Q: What does optB88-vdW//rev-vdW-DF2 give for CO on Al/Co-terminated CoAl(110) with 6.6 preadsorbed AlCl per nm² (slab cell with a surface area of 0.91 nm²) (remark: the same calculation in rev-vdW-DF2 missed its lab check on clean surfaces)?
A: The surface binding energy of the adsorbate, E_b (negative if bound) is -2.14 eV and the change in adsorption energy relative to the clean surface (positive = weaker binding) is 0.09 eV.

Q: What does ωB97M-V//r²SCAN+rVV10 give for HBr adsorbed on Si(111), with one OH on each top Si atom (coverage 0.87 per nm², intact) (remark: not checked against measurements; an idealized termination; at best metastable, as a reacted form is lower in r2SCAN+rVV10)?
A: The adsorption energy, negative when adsorption is favourable is -0.21 eV.

Task: estimate the RPA+rSE@PBEsol//r²SCAN+rVV10 result for Mo(CO)6 on the chlorinated (-111) surface of monoclinic HfO2, carrying 2.3 terminal and 6.9 bridging Cl per nm² (molecularly adsorbed at 0.76 per nm²) (remark: not checked against measurements).
Answer: adsorption energy, negative when adsorption is favourable -0.48 eV

Task: estimate the HSE06-D3//r²SCAN+rVV10 result for Ti(NMe2)4 adsorbed on a free monolayer of WS2 (molecularly adsorbed at 0.72 per nm²) (remark: not checked against measurements).
Answer: adsorption energy, negative when adsorption is favourable -1.03 eV